First-principles data

Within DFT (PBEsol), Cl substituting for O (site 2 of 3) in Al₂InO₆Sc in P3̄m1 (on 1 of 24 sublattice sites) is found to have a substitutional energy of 5.25 eV. Within DFT (PBEsol), Ga substituting for Si (site 2 of 2) in As₄Si₃ in P31c (on 1 of 12 sublattice sites) is found to have a substitutional energy of -0.39 eV. Within DFT (PBE), Nb substituting for vanadium in HfMoO₈V₂ in Cmmm (on 1 of 4 sublattice sites) (remark: doubtful) is found to have a substitutional energy of -1.15 eV. Within PET-OMat-S (machine-learned potential), Ga substituting for Hg (next to 4 Te) in Hg₃STe₂ in P3m1 (on 1 of 12 sublattice sites) is found to have a substitutional energy of -0.46 eV. Within DFT (PBE), Br substituting for S in a sheet of GeS (on 1 of 16 sublattice sites) is found to have a substitutional energy of 0.88 eV. Within revPBE, Pb substituting for In in In2AlGaAs3Sb in Pmm2 (1 in 8) (remark: doubtful: it includes the strain energy of another functional's geometry) is found to have a substitutional energy of 1.09 eV. As substituting for Te (site 1 of 2) in Pb₅SSe₂Te₂ in Cm (on 1 of 6 sublattice sites) was studied in r²SCAN+rVV10+SOC (remark: doubtful: it includes the strain energy of another functional's geometry), where its substitutional energy equals 1.22 eV. Within DFT-LDA, Ge substituting for Si in B20 CoSi in P213 (1 in 16) (remark: doubtful: it includes the strain energy of another functional's geometry) is found to have a substitutional energy of 0.99 eV.